- α-cristobalite SiO2(101) with 4.9 single silanols per nm², band of the C-C stretch of CH3 bonded to C (the lower in wavenumber of 2 such; 3 modes per cell) at the reacting site after the step O-H* + Hf(OiPr)4 → O-Hf(OiPr)3* + iPrOH, 1.6 nm² cell: DFT (PBEsol) (remark: another conformer than in r2SCAN+rVV10; the product may have lower forms) mean length of the stretching bonds 1.518 Å